Calculated properties

GGA-PBEsol gives the (0 1 0) surface of Sr2Ir2Sn (C2/c) (d_slab = 9.1 Å) a surface energy γ of 1.08 J/m2.
r²SCAN gives the (10-11) surface of Rh2Ni3 (R-3m) (d_slab = 8.9 Å) (remark: doubtful) a surface energy γ of 2.39 J/m2.